glassy SnO<sub>2</sub>, one triplet O2 molecule, guest in the most stable position of one cell, its centre 1.83 Å from the nearest atom of the empty glass, nearest guest–host pair O–O at 2.38 Å
functional: r2SCAN+rVV10
remark: not checked against measurements; a learned potential made the glass; the search can miss sites where the gas takes an electron or reacts
solution energy (from the free gas, negative if bound): 1.62 eV
zero-point correction to the solution energy: 0.07 eV